1. PtSiSb (Pbca): HSE theoretical smallest direct band-gap energy Eg,dir 0.59 eV, bandgap calculated with spin–orbit coupling (SOC) 0.41 eV
2. Hg₈Cd₃AuTe₈S₄ (Cm): r²SCAN+rVV10 atomic volume 30.7 Å³/atom